Ba2BiOSbSr2 in I4mm; HSE; calculated lowest direct bandgap: 1.02 eV; calculated band gap in the presence of spin-orbit coupling: 0.55 eV; calculated direct band gap with SOC: 0.55 eV
yttrium nickel manganese oxide (Y4NiMn3O12) in P-1; HSE; calculated lowest direct bandgap: 1.83 eV